amorphous In-Ga oxide (In:Ga = 1:2), O atom (bonded to 3 Ga; 3.95 Å from the defect) at interstitial H (charge +1; as a hydroxyl; nearest metals Ga at 2.6 Å, Ga at 2.6 Å, Ga at 2.7 Å, Ga at 3.1 Å and In at 3.3 Å)
functional: HSE06 on r²SCAN geometries
remark: such values missed their lab check; a learned potential made the glass; includes a lasting rearrangement of the glass
electric quadrupole coupling constant C_Q of the O-17 nucleus: 6.05 MHz

amorphous Ga-Zn oxide (Ga:Zn = 1:1), O atom (bonded to 2 Ga and 2 Zn; 3.75 Å from the defect) at interstitial H (charge +1; as a hydroxyl; nearest metals Ga at 2.3 Å, Zn at 2.4 Å, Zn at 2.5 Å, Ga at 2.7 Å and Ga at 2.8 Å)
functional: LAK on r²SCAN geometries
remark: such values missed their lab check; a learned potential made the glass; the sign means little, as η is near 1
electric quadrupole coupling constant C_Q of the O-17 nucleus: -3.46 MHz

amorphous In-Ga-Zn-O (In:Ga:Zn = 3:2:1), O atom (bonded to 1 In, 1 Ga and 1 Zn; 3.24 Å from the defect) at an O vacancy (charge +2; the missing O was bonded to 2 In, 1 Ga and 1 Zn; nearest metals In at 2.5 Å, Zn at 2.5 Å, In at 2.6 Å, Ga at 3.1 Å and Ga at 3.1 Å)
functional: HSE06 on r²SCAN geometries
remark: such values missed their lab check; a learned potential made the glass
electric quadrupole coupling constant C_Q of the O-17 nucleus: 3.23 MHz

amorphous In-Ga-Zn-O (In:Ga:Zn = 2:1:2), O atom (bonded to 2 In and 1 Ga; 3.70 Å from the defect) at an O vacancy holding one H (charge +1; as H on metal; the missing O was bonded to 1 Ga and 3 Zn; nearest metals Zn at 2.0 Å, Zn at 2.2 Å, Ga at 2.3 Å, Zn at 2.7 Å and Zn at 3.3 Å)
functional: DFT-r2SCAN
remark: such values missed their lab check; a learned potential made the glass
electric quadrupole coupling constant C_Q of the O-17 nucleus: 5.39 MHz
electric field gradient asymmetry parameter: 0.63

indium gallium oxide (amorphous, 1 In per 1 Ga), O atom (bonded to 1 In and 2 Ga; 2.83 Å from the defect) at an O vacancy holding two H (charge +2; as one H on metal and a hydroxyl; the missing O was bonded to 2 In and 2 Ga; nearest metals Ga at 2.0 Å, In at 2.3 Å, Ga at 2.3 Å, In at 3.0 Å and In at 3.3 Å)
functional: DFT-r2SCAN
remark: such values missed their lab check; a learned potential made the glass
electric quadrupole coupling constant C_Q of the O-17 nucleus: 4.73 MHz
electric field gradient asymmetry parameter: 0.47

indium gallium oxide (amorphous, 2 In per 1 Ga), O atom (bonded to 1 In and 2 Ga at 1.85 to 2.08 Å), defect-free, quenched sample 5
functional: LAK on r²SCAN geometries
remark: such values missed their lab check; a learned potential made the glass
electric quadrupole coupling constant C_Q of the O-17 nucleus: 4.15 MHz

amorphous Ga-Zn oxide (Ga:Zn = 1:2), O atom (bonded to 2 Ga and 1 Zn; 3.40 Å from the defect) at an O vacancy (charge +2; the missing O was bonded to 1 Ga and 3 Zn; nearest metals Zn at 2.5 Å, Zn at 2.7 Å, Zn at 2.8 Å, Zn at 2.9 Å and Ga at 3.0 Å)
functional: LAK on r²SCAN geometries
remark: such values missed their lab check; a learned potential made the glass; includes a lasting rearrangement of the glass
electric quadrupole coupling constant C_Q of the O-17 nucleus: 4.27 MHz

amorphous Ga2O3, O atom (bonded to 3 Ga; 3.64 Å from the defect) at interstitial H (charge -1; as a hydroxyl; nearest metals Ga at 2.3 Å, Ga at 2.5 Å, Ga at 2.7 Å, Ga at 2.8 Å and Ga at 3.0 Å)
functional: LAK on r²SCAN geometries
remark: such values missed their lab check; a learned potential made the glass; metals trap two of the electrons; includes a lasting rearrangement of the glass
electric quadrupole coupling constant C_Q of the O-17 nucleus: 5.72 MHz

amorphous In-Zn oxide (In:Zn = 2:1), O atom (neighbours Zn at 1.94 Å (which has 4 O), Zn at 1.95 Å (4 O), In at 2.01 Å (5 O); 2.44 Å from the defect) at an O vacancy holding two H (charge 0; as two H on metals; the missing O was bonded to 1 In and 2 Zn; nearest metals Zn at 2.0 Å, In at 2.1 Å, Zn at 2.3 Å, In at 3.4 Å and In at 3.4 Å)
functional: HSE06 on r²SCAN geometries
remark: such values missed their lab check; a learned potential made the glass
electric quadrupole coupling constant C_Q of the O-17 nucleus: 5.58 MHz
electric field gradient asymmetry parameter: 0.55

amorphous In-Ga-Zn-O (In:Ga:Zn = 1:2:1), O atom (bonded to 3 Ga; to 3 Ga and 1 Zn without the defect; 2.93 Å from the defect) at interstitial H (charge -1; as H on metal; nearest metals Ga at 1.5 Å, Zn at 2.3 Å, Ga at 3.1 Å, Ga at 3.2 Å and Ga at 3.2 Å)
functional: DFT-r2SCAN
remark: such values missed their lab check; a learned potential made the glass; usually not the lowest form at this charge
electric quadrupole coupling constant C_Q of the O-17 nucleus: 4.76 MHz
electric field gradient asymmetry parameter: 0.27

indium zinc oxide (amorphous, 1 In per 1 Zn), O atom (bonded to 1 In and 3 Zn at 1.93 to 2.12 Å), defect-free, quenched sample 6
functional: LAK on r²SCAN geometries
remark: such values missed their lab check; a learned potential made the glass
electric quadrupole coupling constant C_Q of the O-17 nucleus: -2.48 MHz

indium gallium oxide (amorphous, 1 In per 5 Ga), O atom (bonded to 1 In and 2 Ga; 3.66 Å from the defect) at interstitial H (charge -1; as a hydroxyl; nearest metals Ga at 2.2 Å, Ga at 2.4 Å, In at 2.7 Å, In at 3.0 Å and Ga at 3.2 Å)
functional: LAK on r²SCAN geometries
remark: such values missed their lab check; a learned potential made the glass; metals trap two of the electrons, and in HSE06 such forms are almost never as stable as charge +1; includes a lasting rearrangement of the glass
electric quadrupole coupling constant C_Q of the O-17 nucleus: 4.47 MHz

amorphous In-Ga-Zn oxide (In:Ga:Zn = 1:3:2), O atom (bonded to 2 Ga and 1 Zn; 2.88 Å from the defect) at an O vacancy holding one H (charge -1; as H on metal; the missing O was bonded to 2 Ga and 1 Zn; nearest metals Ga at 1.6 Å, Zn at 1.7 Å, Ga at 1.9 Å, Ga at 2.9 Å and Zn at 3.4 Å)
functional: LAK on r²SCAN geometries
remark: such values missed their lab check; a learned potential made the glass; it may ionize in a larger cell; metals trap two of the electrons, and in HSE06 such forms are almost never as stable as charge +1
electric quadrupole coupling constant C_Q of the O-17 nucleus: 5.58 MHz

gallium zinc oxide (amorphous, 2 Ga per 1 Zn), O atom (bonded to 3 Ga; 2.67 Å from the defect) at an O vacancy with one H 3.0 Å away (charge -1; as H on metal; the missing O was bonded to 2 Ga and 2 Zn; the metals nearest to the vacant site are Ga at 1.1 Å, Ga at 1.7 Å, Zn at 2.5 Å, Ga at 3.2 Å and Zn at 3.4 Å)
functional: DFT-r2SCAN
remark: such values missed their lab check; a learned potential made the glass; metals trap two of the electrons; includes a lasting rearrangement of the glass
electric quadrupole coupling constant C_Q of the O-17 nucleus: 6.19 MHz
electric field gradient asymmetry parameter: 0.12

amorphous In-Ga-Zn-O (In:Ga:Zn = 2:3:1), O atom (bonded to 3 In and 1 Zn; 3.80 Å from the defect) at an O vacancy with one H 3.0 Å away (charge -1; as H on metal; the missing O was bonded to 2 Ga and 1 Zn; the metals nearest to the vacant site are Zn at 1.8 Å, In at 2.0 Å, In at 2.5 Å, Ga at 3.3 Å and Ga at 3.5 Å)
functional: LAK on r²SCAN geometries
remark: such values missed their lab check; a learned potential made the glass; metals trap two of the electrons, and in HSE06 such forms are almost never as stable as charge +1; includes a lasting rearrangement of the glass
electric quadrupole coupling constant C_Q of the O-17 nucleus: 3.26 MHz

amorphous In-Ga-Zn-O (In:Ga:Zn = 4:1:1), O atom (bonded to 4 In; 2.90 Å from the defect) at an O vacancy holding one H (charge +1; as H on metal; the missing O was bonded to 3 In and 1 Zn; nearest metals In at 2.2 Å, In at 2.3 Å, Zn at 2.5 Å, In at 2.6 Å and Ga at 3.3 Å)
functional: DFT-r2SCAN
remark: such values missed their lab check; a learned potential made the glass
electric quadrupole coupling constant C_Q of the O-17 nucleus: -1.60 MHz
electric field gradient asymmetry parameter: 0.86